{"compound": "O vacancy with added NH near the interface of amorphous HfO2 on amorphous In2O3", "system": "within non-crystalline In2O3, 0.6 Å from interface no. 1", "method": "r2SCAN", "remark": "one site in one model; a lower structure may be missing; the passivant doesn't stay bonded at the defect; includes a wider rearrangement of the stack; not checked against measurements", "binding energy relative to an isolated NH radical (positive if bound) with the Fermi level at the valence band maximum of amorphous In2O3 [eV]": 3.76, "binding energy relative to an isolated NH radical (positive if bound) with the Fermi level at midgap of amorphous In2O3 [eV]": 2.65}
{"compound": "O vacancy with added NH near the interface of amorphous SiO2 on amorphous InGaZnO4", "system": "within non-crystalline InGaZnO4, 6.4 Å from interface no. 1", "method": "r2SCAN", "remark": "one site in one model; a nearby site is lower; a lower state of another sort isn't counted; a lower structure may be missing; the passivant doesn't stay bonded at the defect; includes a wider rearrangement of the stack; an unsure charge correction; not checked against measurements", "energy released on binding a free NH radical (positive if bound), charge +2 throughout [eV]": 2.69, "binding energy relative to an isolated NH radical (positive if bound) with the Fermi level at the valence band maximum of amorphous InGaZnO4 [eV]": 4.26, "binding energy relative to an isolated NH radical (positive if bound) with the Fermi level at midgap of amorphous InGaZnO4 [eV]": 3.37}
{"compound": "O vacancy with added NH near the interface of amorphous Al2O3 on amorphous InGaZnO4", "system": "within non-crystalline InGaZnO4, 0.7 Å from interface no. 2", "method": "r2SCAN", "remark": "one site in one model; a lower structure may be missing; not checked against measurements", "binding energy relative to an isolated NH radical (positive if bound) with the Fermi level at midgap of amorphous InGaZnO4 [eV]": 3.22, "NH binding energy referenced to the isolated radical (EF at the conduction band edge EC of amorphous InGaZnO4, positive if favorable) [eV]": 4.73}